DFT results

formula	space group	theory	formation energy [eV/atom]	experimental value
WCo<sub>3</sub>	Pmmn	r2SCAN	0.1	-
MgIrGe<sub>2</sub>	Cmcm	r2SCAN	-0.4	-
Y<sub>5</sub>Rh<sub>2</sub>Te	I4/mcm	r2SCAN	-0.9	-
TlPuTeO6	C2/m	r2SCAN	-1.8	-
Na2Li3TlI6	C2/m	r²SCAN+rVV10	-1.3	-
Fe<sub>2</sub>(SO<sub>4</sub>)<sub>3</sub> (ferric sulphate)	P2<sub>1</sub>/c	r²SCAN+U	-1.6	formation enthalpy -2585.2 kJ/mol (monoclinic, 298.15 K, acid solution calorimetry)
Sc5NiIn2	Pbam	r2SCAN	-0.4	-
Ti4WRh3	P4/mmm	r2SCAN	-0.6	-
BaCu<sub>4</sub>TiO(PO<sub>4</sub>)<sub>4</sub>	P4/nmm	r2SCAN	-2.2	-
Ni<sub>12</sub>SnSb<sub>3</sub>	P4/mmm	r2SCAN	-0.1	-
Te<sub>2</sub>Br (ditellurium bromide)	Cm	r²SCAN+rVV10	-0.2	Te2Br (phase not stated): formation enthalpy -48.2 kJ/mol (298 K, e.m.f. of galvanic cells)
Ca<sub>2</sub>MgAg<sub>4</sub>Ga<sub>3</sub>	P-4m2	r2SCAN	-0.3	-
Ca<sub>2</sub>Pd<sub>4</sub>GaAs<sub>3</sub>	P-4m2	r2SCAN	-0.8	-
CrMnCo2	I4/mmm	r2SCAN	0.0	-
NaCuCoF5	P-1	r²SCAN+U	-2.3	-
ScHfTe<sub>4</sub>	P2/m	r²SCAN+rVV10	-1.0	-